First-principles data

Hf6In2S in Fm-3m, cubic; PET-OMAD-S+D3(BJ) (machine-learned potential); formation energy: -0.47 eV per atom
AgCu (001) in Cmmm, orthorhombic, 4.1 Å thick film; r2SCAN; surface energy: 1.33 J/m²
AuAg5 in P4/mmm, (101) surface, 11.2 Å film; EAM (force field); surface energy: 1.08 J/m²
InGa3P2As2 in Cm, (010) surface, 6.0 Å film; HSE06@PBE; electron affinity: 4.55 eV